Simulation summary

At the SG4 level, the AlB2-type yttrium diboride(10-11) surface (space group P6/mmm, No. 191) (20.5 Å thick layer) shows a near-Fermi-level density of states (DOS, window half-width ≈ 0.2 eV) of 0.328 states/eV per atom.
According to optB88-vdW, Rh₂TaHf₃ (space group P4/mmm, No. 123) has a near-Fermi-level density of states (DOS, window half-width ≈ 0.2 eV) of 0.663 states/eV per atom.
At the vdW-DF-C09 level, Mg4Au3In (space group R-3m) shows a near-Fermi-level density of states (DOS, window half-width ≈ 0.2 eV) of 0.277 states/eV per atom.
According to r²SCAN+D3(BJ), the GeSiC(100) surface (space group I-4m2, No. 119) (8.3 Å thick layer) has a near-Fermi-level density of states (DOS, window half-width ≈ 0.2 eV) of 0.192 states/eV per atom.
According to DFT (PBEsol), Pd4CuSn (space group C2/m) has a near-Fermi-level density of states (DOS, window half-width ≈ 0.2 eV) of 0.426 states/eV per atom.
At the HSE12s level, the W₃TiN₄(100) surface (space group Imm2, No. 44) (4.3 Å thick layer) shows a near-Fermi-level density of states (DOS, window half-width ≈ 0.2 eV) of 0.620 states/eV per atom.
At the GAM level, a (110) surface slab of MoNb₈ (thickness: approx. 14 Å) shows a near-Fermi-level density of states (DOS, window half-width ≈ 0.2 eV) of 1.308 states/eV per atom.
At the HSE03 level, the (10-10) surface of IrRhPd (space group P-3m1) (4.7 Å film) shows a near-Fermi-level density of states (DOS, window half-width ≈ 0.2 eV) of 1.074 states/eV per atom.
At the hybrid DFT (HSE06) level, a (100) surface slab of PtNb (~9 Å thick, outermost Nb replaced by V) shows a near-Fermi-level density of states (DOS, window half-width ≈ 0.2 eV) of 0.578 states/eV per atom, a spin polarization around the Fermi energy of 9.16 % and a largest on-site spin moment of 2.392 μ_B.
At the WC level, the AlPtCa(100) surface (space group Pnma, No. 62) (7.1 Å thick layer) shows a near-Fermi-level density of states (DOS, window half-width ≈ 0.2 eV) of 0.711 states/eV per atom.
According to optPBE-vdW, PdPtMg₃ (space group Cmcm, No. 63) has a near-Fermi-level density of states (DOS, window half-width ≈ 0.2 eV) of 0.360 states/eV per atom.
According to r²SCAN+D3(BJ)-ATM+SOC, TiY₈ (space group I4/mmm, No. 139) has a near-Fermi-level density of states (DOS, window half-width ≈ 0.2 eV) of 1.521 states/eV per atom.
According to DFT (PBEsol), the IrLaSbO(100) surface (space group P4/nmm, No. 129) (6.3 Å thick layer) has a near-Fermi-level density of states (DOS, window half-width ≈ 0.2 eV) of 0.530 states/eV per atom.
According to hybrid DFT (HSE06), the AuNiTaTi(110) surface (space group P4mm, No. 99) (4.5 Å thick layer) has a near-Fermi-level density of states (DOS, window half-width ≈ 0.2 eV) of 0.454 states/eV per atom.
According to DFT (r2SCAN), the Cu₃Ba₂Se₂O₂(100) surface (space group I4/mmm, No. 139) (8.0 Å thick layer) (remark: doubtful) has a near-Fermi-level density of states (DOS, window half-width ≈ 0.2 eV) of 0.239 states/eV per atom.
At the hybrid DFT (HSE06) level, the NiLaGe₂(110) surface (space group Pnma, No. 62) (9.0 Å thick layer) shows a near-Fermi-level density of states (DOS, window half-width ≈ 0.2 eV) of 0.341 states/eV per atom.
At the rev-vdW-DF2 level, a sheet of RhMnSe4 (space group P2/m) (1 layer) shows a near-Fermi-level density of states (DOS, window half-width ≈ 0.2 eV) of 0.522 states/eV per atom, a spin polarization around the Fermi energy of -10.79 % and a largest on-site spin moment of 2.854 μ_B.
At the DFT (LDA) level, the In₂Pt(311) surface (space group Fm-3m, No. 225) (7.7 Å thick layer) shows a near-Fermi-level density of states (DOS, window half-width ≈ 0.2 eV) of 0.511 states/eV per atom.
At the DFT (r2SCAN) level, Zn₂Cu₂PdTi₂ (space group R-3m, No. 166) shows a near-Fermi-level density of states (DOS, window half-width ≈ 0.2 eV) of 0.359 states/eV per atom, a spin polarization around the Fermi energy of -1.37 %, a Voigt–Reuss–Hill shear modulus of 48.98 GPa, a Young's modulus (Voigt–Reuss–Hill average) of 131.6 GPa, a C11 of 273.8 GPa and a C12 of 102.5 GPa.
At the rMS-RPBEl level, RhPd5 (space group Cmmm) shows a near-Fermi-level density of states (DOS, window half-width ≈ 0.2 eV) of 1.941 states/eV per atom.
At the r²SCAN+SOC level, the Ru₂MoSi(110) surface (space group P4/mmm, No. 123) (8.1 Å thick layer) shows a near-Fermi-level density of states (DOS, window half-width ≈ 0.2 eV) of 0.701 states/eV per atom.
At the HISS level, the AlInZr₂(110) surface (space group P4/mmm, No. 123) (8.6 Å thick layer) shows a near-Fermi-level density of states (DOS, window half-width ≈ 0.2 eV) of 0.613 states/eV per atom.
At the r²SCAN+rVV10 level, Ta₂CN (space group P-6m2, No. 187) shows a near-Fermi-level density of states (DOS, window half-width ≈ 0.2 eV) of 0.499 states/eV per atom and a Fermi-surface average of vF of 4.011 10⁵ m/s.
According to hybrid DFT (HSE06), ScTi2Sb (space group Cmcm) has a near-Fermi-level density of states (DOS, window half-width ≈ 0.2 eV) of 0.540 states/eV per atom.